First-principles data

| Formula | Case | Functional | Remark | Result |
|---|---|---|---|---|
| the reaction SiF2CH3* → SiFCH3* + F* on Si-terminated TaSi2(10-12) | - | harmonic transition-state theory on optB88-vdW//rev-vdW-DF2 | the same calculation in rev-vdW-DF2 missed its lab check on barriers; the saddle has no imaginary mode on a rigid slab; a lower minimum than the products' lies just after the saddle | lg(k_rev/s⁻¹) at 300 °C, site-normalised, unit coverages 13.1 |
| SiH4* → SiH3* + H* on Rh(111) precovered with 4.0 Cl/nm² | simulation cell of 1.01 nm² in the surface plane | harmonic transition-state theory on optB88-vdW//rev-vdW-DF2 | the same calculation in rev-vdW-DF2 missed its lab check on clean surfaces' barriers; an adsorbed state may be short-lived; no saddle was found on the path; further bonds break past the saddle | lg(k_rev/s⁻¹) at 300 °C, site-normalised, unit coverages 1.0 |
| loss of one H atom from adsorbed SiH2Cl2 to the surface, forming SiHCl2* and H*, on Si-terminated TiSi2 (C54) (111) | - | harmonic transition-state theory on RPBE//rev-vdW-DF2 | no saddle, as the path falls straight to the products | lg(k_rev/s⁻¹) at 300 °C, site-normalised, unit coverages 9.5; log10 of the reactive sticking coefficient at 300 °C -6.4 |
| reaction Ru(cyclo[CH2CHCHCHCHCH])* → Ru* + cyclo[CH2CHCHCHCHCH]* on Ru(0001) precovered with 9.8 O per nm² | simulation cell of 1.02 nm² in the surface plane | harmonic transition-state theory on r2SCAN+rVV10//rev-vdW-DF2 | the same calculation in rev-vdW-DF2 missed its lab check on clean surfaces' barriers; the layer rearranges into a higher form than its reference, and a lower one may exist; an adsorbed state may be short-lived; the barrier may be too high, as the path starts above the reactants' lowest state; DFT didn't follow the whole path | lg(k_rev/s⁻¹) at 300 °C, site-normalised, unit coverages -5.0 |